Simulation summary

Formula	Space group	System	experimental value	Functional	Remark	net magnetic moment μ [μB per atom]
CoPt5Ni4 (110) surface	P4/mmm, tetragonal	3.8 Å thick	-	DFT-HSE06	-	0.9
VTaO4 (010) surface	P21/c, monoclinic	4.7 Å thick	-	DFT-r2SCAN	-	0.3
Mn2Fe3Al3 (010) surface	Immm, orthorhombic	7.9 Å thick	-	DFT-HSE06	-	1.6
BaOsF6	R-3	-	-	AM05	-	0.2
LaIrAs2	-	(11-20)-cut slab, film thickness ~10 Å, plane indexed on the ordered lattice, Ce replacing the outermost La atoms	-	DFT-PBEsol	-	0.1
HfScMn4Al8	P4/mmm	-	-	DFT-HSE06	-	0.8
Co3PdNi2 (11-20) surface	P3m1, trigonal	3.8 Å thick	-	DFT-PBEsol	-	1.2
half-Heusler ErNiSb	-	-	-	mBEEF	-	1.0
MnAu3	I4/mmm	(100) surface, 8.0 Å film	-	DFT (LDA)	-	1.1
HfZr2Co3 (10-10) surface	P-3m1, trigonal	7.7 Å thick	-	DFT-HSE06	doubtful	0.4
nickel (Ni)	-	(110)-oriented surface, 7.3 Å thick	-	DFT-PBEsol	-	0.7
fcc cobalt	-	-	saturation moment per atom = 1.7 μB (fcc, approximate value)	BLYP	-	1.6
RuIr2Co2 (10-10) surface	P-3m1, trigonal	4.6 Å thick	-	DFT-PBEsol	-	0.7
AlB2-type gadolinium diboride	-	-	-	TASK	-	2.5
Ti3Pd4In2	P-3m1, trigonal	-	-	WC	-	0.1
VMnCoSi (110) surface	F-43m, cubic	7.9 Å thick	-	optPBE-vdW	-	0.0
VTeI	P21/m, monoclinic	ultrathin sheet, number of layers: 2	-	HSE06+D3	-	0.7
Mn4RhCo3 (100) surface	I4/mmm, tetragonal	10.1 Å thick	-	DFT-HSE06	-	2.7
SmSeO3Cl (010) surface	Pnma, orthorhombic	7.1 Å thick	-	DFT-HSE06	-	0.8
Ir3Co	I4/mmm	-	-	DFT-HSE06	-	0.7
V2WFe	Fm-3m	(110) surface, 6.2 Å film	-	DFT-PBEsol	doubtful	0.2
LaCoNiAs2	-	(100)-cut slab, ca. 8 Å thick	-	DFT-HSE06	-	0.3
cubic cesium silver iron chloride (110) surface	-	10.7 Å thick	-	DFT-HSE06	not the ground state	0.5
UMoB4	Cmmm, orthorhombic	-	-	DFT-r2SCAN	doubtful	0.3